Formula	Space group	Functional	Remark	Formation energy [eV/atom]
trigonal Ni₃Pd	P3̄m1, trigonal	DFT-PBE	doubtful: it includes the strain energy of another functional's geometry	0.1